{"compound": "AgTaF6", "space_group": "C2/m, no. 12", "method": "r²SCAN+SOC", "valence-band spin splitting [meV]": 0.00, "k-linear spin-splitting coefficient of the valence band [eV Å]": 0.00, "conduction-band spin splitting Δc [meV]": 0.00, "CB spin-splitting coefficient α [eV Å]": 0.00}